Simulation summary

Pd1 Si1 V1 (Pnma, No. 62)
functional: DFT-PBEsol
formation energy per atom: -0.6 eV per atom

Cr3Si-type Mo$_{3}$Sn
functional: DFT (LDA)
formation energy per atom: 0.0 eV per atom

Ni1 Pt1 Si2 Ti2 (R3m, No. 160)
functional: WC
remark: doubtful: it includes the strain energy of another functional's geometry
formation energy per atom: -0.9 eV per atom

CsYCl2Br2 (R3m)
functional: MACE-MPA-0 (machine-learned potential)
formation energy per atom: -2.1 eV per atom

Ag1 Na1 O4 Zn3 (Cm, No. 8)
functional: DFT-PBEsol
formation energy per atom: -1.1 eV per atom

C2 Cr3 N2 Nb1 (C2/m, No. 12)
functional: DFT-r2SCAN
formation energy per atom: -0.3 eV per atom

Mg4PbP2As2 (P4/mmm)
functional: PET-OMat-S (machine-learned potential)
formation energy per atom: -0.3 eV per atom

Ga1 In1 O4 Zn1 (Imma, No. 74)
functional: N12
remark: doubtful: it includes the strain energy of another functional's geometry
formation energy per atom: -1.7 eV per atom

Al2 Pt3 Rh3 (Pmmm, No. 47)
functional: DFT (LDA)
formation energy per atom: -0.6 eV per atom

Cd6 S1 Se1 Te4 (P-3m1, No. 164)
functional: DFT-r2SCAN
formation energy per atom: -0.5 eV per atom

SnNb2O6 (C2/c)
functional: mBEEF
formation energy per atom: -2.6 eV per atom

Al1 Ga2 P3 (Cm, No. 8), Cm order with 50% unlike pairs
functional: DFT-r2SCAN
formation energy per atom: -0.6 eV per atom